Formula & System & Method & Remark & Result \\
\hline
a bilayer of PtSSe (Se-Pt-S from the bottom) on PtSSe (S-Pt-Se from the bottom) in AbC AbC stacking & sites lettered from the bottom, anions in capitals & HSE06 on r2SCAN+rVV10 geometries & not checked against measurements & VBM energy at 0.23 of the way from Γ to K, with the vacuum level above the slab set to zero -6.586 eV; projected weight of the highest-energy valence band state on layer 1 from the bottom 50 %; projected weight of the highest-energy valence band state on layer 2 from the bottom 50 %; CBM energy vs. the upper vacuum level (at 0.50 of Γ→M) -4.902 eV; proportion of the conduction-band-edge state localised in layer 1 from the bottom 50 %; proportion of the conduction-band-edge state localised in layer 2 from the bottom 50 % \\
bilayer with ZrS$_2$ below and ZrSSe above, AbC BaC stacking, ZrSSe layered Se-Zr-S from the bottom & stacking listed bottom to top, anions in uppercase, layers strained to a common in-plane lattice constant & rev-vdW-DF2 with spin-orbit coupling & not checked against measurements & E$_v$(Γ) vs. top-surface vacuum level -5.835 eV; projected weight of the highest-energy valence band state on layer 1 from the bottom 0.00 %; projected weight of the highest-energy valence band state on layer 2 from the bottom 100 %; conduction band minimum at M relative to the top vacuum level -5.511 eV; proportion of the conduction-band-edge state localised in layer 1 from the bottom 98 %; proportion of the conduction-band-edge state localised in layer 2 from the bottom 2 % \\
bilayer of GaSe-type GaInS2 (S-Ga-In-S from the bottom) in AbbA CbbC stacking & stacking listed bottom to top, anions in uppercase & LDA & not checked against measurements & valence band maximum with respect to the top-surface vacuum level -6.501 eV; vacuum-aligned CBM (top-side vacuum reference) -5.057 eV \\
bilayer of α-In2Se3-type Al2Se3 (fourfold side down) in AbBcA BaAcB stacking & stacking listed bottom to top, anions in uppercase & LDA & not checked against measurements; rough, as the gap is nearly or fully closed & valence band maximum with respect to the top-surface vacuum level -6.629 eV; vacuum-aligned CBM (top-side vacuum reference) -6.578 eV \\
AbC BcA-stacked PtSSe/PtS$_2$ heterobilayer with PtSSe on top, ordered Se-Pt-S from the bottom & stacking listed bottom to top, anions in uppercase, layers strained to a common in-plane lattice constant & HSE06 on r2SCAN+rVV10 geometries & not checked against measurements & E$_v$(Γ) vs. top-surface vacuum level -6.846 eV; projected weight of the highest-energy valence band state on layer 1 from the bottom 0.00 %; projected weight of the highest-energy valence band state on layer 2 from the bottom 100 %; CBM energy vs. the upper vacuum level (at 0.50 of Γ→M) -5.143 eV; proportion of the conduction-band-edge state localised in layer 1 from the bottom 84 %; proportion of the conduction-band-edge state localised in layer 2 from the bottom 16 % \\
van der Waals heterobilayer of ZnCl$_2$ (CdI$_2$ structure) on HfS$_2$, antiparallel, in AbC BaC stacking & stacking listed bottom to top, anions in uppercase, layers strained to a common in-plane lattice constant & rev-vdW-DF2 & not checked against measurements & valence band maximum with respect to the top-surface vacuum level -6.407 eV; vacuum-aligned CBM (top-side vacuum reference) -5.325 eV \\
bilayer with HfSe$_2$ below and SnSSe above, AbC AcB stacking, SnSSe layered Se-Sn-S from the bottom & stacking listed bottom to top, anions in uppercase, layers strained to a common in-plane lattice constant & HSE06 on r2SCAN+rVV10 geometries & not checked against measurements & E$_v$(Γ) vs. top-surface vacuum level -6.383 eV; projected weight of the highest-energy valence band state on layer 1 from the bottom 99 %; projected weight of the highest-energy valence band state on layer 2 from the bottom 1 %; conduction band minimum at M relative to the top vacuum level -5.213 eV; proportion of the conduction-band-edge state localised in layer 1 from the bottom 9 %; proportion of the conduction-band-edge state localised in layer 2 from the bottom 91 % \\
antiparallel bilayer of MoGe2N4 in AbBcBbA CbBaBbC stacking & stacking listed bottom to top, anions in uppercase & HSE06 on r2SCAN+rVV10 geometries & not checked against measurements & E$_v$(Γ) vs. top-surface vacuum level -5.840 eV; projected weight of the highest-energy valence band state on layer 1 from the bottom 50 %; projected weight of the highest-energy valence band state on layer 2 from the bottom 50 %; vacuum-aligned CBM at K (top-side vacuum reference) -4.472 eV; proportion of the conduction-band-edge state localised in layer 1 from the bottom 50 %; proportion of the conduction-band-edge state localised in layer 2 from the bottom 50 % \\
antiparallel two-layer stack with ZrSe$_2$ below, CdCl$_2$ above and atomic planes ordered AbC BaC from the bottom up & stacking listed bottom to top, anions in uppercase, layers strained to a common in-plane lattice constant & r2SCAN+rVV10 & not checked against measurements & E$_v$(Γ) vs. top-surface vacuum level -5.970 eV; projected weight of the highest-energy valence band state on layer 1 from the bottom 100 %; projected weight of the highest-energy valence band state on layer 2 from the bottom 0.00 %; conduction band minimum at M relative to the top vacuum level -5.116 eV; proportion of the conduction-band-edge state localised in layer 1 from the bottom 100 %; proportion of the conduction-band-edge state localised in layer 2 from the bottom 0.00 % \\
a bilayer of GaSe-type GaInS2 (S-Ga-In-S from the bottom) on SnSe2 in AbC AbbA stacking & sites lettered from the bottom, anions in capitals, strained to a common lattice & LDA & not checked against measurements & valence band maximum with respect to the top-surface vacuum level -6.253 eV; vacuum-aligned CBM (top-side vacuum reference) -5.629 eV \\
PtSSe-GaS heterobilayer in AbbA CbA stacking with PtSSe uppermost, its S atoms at the interface, Pt in the middle and Se outermost & stacking listed bottom to top, anions in uppercase, layers strained to a common in-plane lattice constant & r2SCAN+rVV10 & not checked against measurements & VBM energy at 0.23 of the way from Γ to K, with the vacuum level above the slab set to zero -5.473 eV; projected weight of the highest-energy valence band state on layer 1 from the bottom 43 %; projected weight of the highest-energy valence band state on layer 2 from the bottom 57 %; energy of the conduction band bottom at 0.77 of the Γ-to-K line with the top-side vacuum level set to zero -4.112 eV; proportion of the conduction-band-edge state localised in layer 1 from the bottom 2 %; proportion of the conduction-band-edge state localised in layer 2 from the bottom 98 % \\
bilayer of H-MoSTe (S-Mo-Te from the bottom) in AbA CaC stacking & stacking listed bottom to top, anions in uppercase & rev-vdW-DF2 & not checked against measurements; rough, as the gap is nearly or fully closed & valence band maximum with respect to the top-surface vacuum level -3.539 eV; vacuum-aligned CBM (top-side vacuum reference) -3.532 eV \\
bilayer with PtSe$_2$ below and PtSSe above, AbC AcB stacking, PtSSe layered Se-Pt-S from the bottom & stacking listed bottom to top, anions in uppercase, layers strained to a common in-plane lattice constant & r2SCAN+rVV10 & not checked against measurements & VBM energy at 0.24 of the way from Γ to K, with the vacuum level above the slab set to zero -6.201 eV; projected weight of the highest-energy valence band state on layer 1 from the bottom 59 %; projected weight of the highest-energy valence band state on layer 2 from the bottom 41 %; CBM energy vs. the upper vacuum level (at 0.50 of Γ→M) -5.154 eV; proportion of the conduction-band-edge state localised in layer 1 from the bottom 50 %; proportion of the conduction-band-edge state localised in layer 2 from the bottom 50 % \\
2D SnGeSSe sheet with the SnS prototype structure, Ge and S on the upper face and Sn and Se on the lower face & initialized with a polar distortion and relaxed & HSE06 on r2SCAN+rVV10 geometries & not checked against measurements & valence band maximum relative to the vacuum above, at 0.76 of the way from Γ to X -5.487 eV; vacuum-aligned CBM at Y (top-side vacuum reference) -3.824 eV \\
two-layer MgI$_2$ in parallel orientation (bottom layer AbC, top layer BcA) & stacking listed bottom to top, anions in uppercase & HSE06 on r2SCAN+rVV10 geometries & not checked against measurements & E$_v$(Γ) vs. top-surface vacuum level -7.030 eV; projected weight of the highest-energy valence band state on layer 1 from the bottom 50 %; projected weight of the highest-energy valence band state on layer 2 from the bottom 50 %; conduction band minimum at M relative to the top vacuum level -2.630 eV; proportion of the conduction-band-edge state localised in layer 1 from the bottom 50 %; proportion of the conduction-band-edge state localised in layer 2 from the bottom 50 % \\
bilayer of boron phosphide on WSSe (S-W-Se from the bottom) in AbA Bc stacking & stacking listed bottom to top, anions in uppercase, layers strained to a common in-plane lattice constant & optB86b-vdW & not checked against measurements & valence band maximum with respect to the top-surface vacuum level -5.214 eV; vacuum-aligned CBM (top-side vacuum reference) -4.403 eV \\